Cd5TeSe4 in P3m1, no. 156 by AMSET without the carriers' screening of phonons (r2SCAN's bands fitted to HSE06's, with spin-orbit coupling) => share of polar phonons in the pure crystal's scattering of holes at 600 K 87 %, ratio of the best axis's peak power factor with holes at 600 K by AMSET to the worst axis's at that doping 1000, peak power factor with holes at 600 K by AMSET along the best axis 2.9 μW/(cm K²), conductivity with 10¹⁹ holes per cm³ at 600 K by AMSET 27 S/cm, mobility with 10¹⁹ holes per cm³ at 600 K by AMSET 17 cm²/(V s)